DFT results

PET-MAD-S 1.6 (machine-learned potential) gives Pb2SSe [P2/m, #10] (+2% biaxial strain in the (010) plane) an energy relative to the unstrained structure of 6.034 meV/atom and an avg. in-plane stress (+ = tension) of 1.657 GPa.
GGA-PBE gives Mn2SbCd [P-6m2, #187] a net magnetization of 1.82 μ_B/atom.